Formula, Space group, System, Method, Spread of O 1s binding energies across sites (HSE06) [eV]
Sn3W2O9, P21/c, element: O, "HSE06, with a core hole", 0.84
Al3 La1 O8 Sn2, "Pn-3m, no. 224", element: O, "HSE06, with a core hole", 0.52
FeSb2C6O6F12, P4/mnc, -, "HSE06, with a core hole", 0.28